First-principles data

β-Si3N4(0001) with 6.0 NH2/nm² and 6.0 NH/nm², band of the antisymmetric N-C stretch of CH3 bonded to N (mixed with the rock of CH3 bonded to N; one mode per cell) at the reacting site after the step N-H* + HfCp(NMe2)3 → N-Hf(C5H5)(NMe2)2* + HNMe2, A_cell = 1.5 nm² by r2SCAN+rVV10 (remark: the product may have lower forms) => mean length of the bonds involved in the stretch 1.449 angstrom, bond-projected interatomic force constant in Cartesian coordinates 20.2 eV/Å², proportion of the band due to the named motion 54 %